Calculated properties

We ran HSE06//r2SCAN+rVV10 on the removal of one surface atom as Ge(g) on initially bare Si0.5Ge0.5(100), with buckled dimers (p(2×2)), after adsorbing 19.6 O per nm² (1.23 nm² cell) (remark: not checked against measurements; a rebuilt layer, which a real surface needn't reach; an upper bound; one random arrangement of the alloy) and found that its lowest removal energy found among the sites, with any ligands supplied by the surface is 3.81 eV.
When the removal of one surface atom as ZrBr4(g) on (-111) surface of monoclinic ZrO2, bare at first, then loaded with 10.5 HBr per nm² (in-plane supercell area: 1.33 nm2) is calculated with r2SCAN+rVV10 (remark: not checked against measurements; a rebuilt layer, which a real surface needn't reach; an upper bound), the lowest removal energy found among the sites, with any ligands supplied by the surface is 2.95 eV.
We ran rev-vdW-DF2//r2SCAN+rVV10 on the removal of one surface atom as SiI3(g) on I-covered Si(100) at 10.2 I atoms/nm², starting from the clean p(2×2) buckled-dimer surface (in-plane supercell area: 1.18 nm2) (remark: not checked against measurements; a rebuilt layer, which a real surface needn't reach; an upper bound) and found that its lowest removal energy found among the sites, with any ligands supplied by the surface is 1.85 eV.
When the removal of one surface atom as Nb(g) on Br-covered Nb(110) at a coverage of 4.3 Br atoms/nm², starting from the clean surface (in-plane supercell area: 0.92 nm2) is calculated with r2SCAN+rVV10 (remark: not checked against measurements; an upper bound), the lowest removal energy found among the sites, with any ligands supplied by the surface is 8.04 eV.